orthorhombic Sc2InN3 (space group Immm), -2% uniaxial deformation along [010] by GGA-PBE (remark: doubtful) -> directional harmonic mean hole mass ⟨1/mh*⟩⁻¹ 0.491 m0
rhombohedral ordered Hf0.2Zr0.4Ti0.4O2 (space group R-3m) by GGA-PBE -> directional harmonic mean hole mass ⟨1/mh*⟩⁻¹ 0.734 m0
HgSO4 (space group F-43m) by r²SCAN (remark: doubtful) -> directional harmonic mean hole mass ⟨1/mh*⟩⁻¹ 7.090 m0
trigonal Mg2ZnO3 (space group P-3m1), +1% (11-20) biaxial strain by PBEsol+D3 -> directional harmonic mean hole mass ⟨1/mh*⟩⁻¹ 1.065 m0
monoclinic SnGe4Si7 (space group Cm), +2.25% uniaxial deformation along [010] by r²SCAN -> directional harmonic mean hole mass ⟨1/mh*⟩⁻¹ 0.163 m0, strain-induced change in total energy 4.997 meV per atom, uniaxial normal stress (compression negative) 3.189 GPa
Sc2SiO5 (space group Cmc21) by GGA-PBEsol (remark: doubtful) -> directional harmonic mean hole mass ⟨1/mh*⟩⁻¹ 3.266 m0
tetragonal LiTlSn2As4 (space group I-4), under 3 GPa by GLLB-SC -> directional harmonic mean hole mass ⟨1/mh*⟩⁻¹ 0.090 m0
trigonal AuCu2I3 (space group P3m1), -1.2% uniaxial deformation along [11-20] by GLLB-SC -> directional harmonic mean hole mass ⟨1/mh*⟩⁻¹ 0.457 m0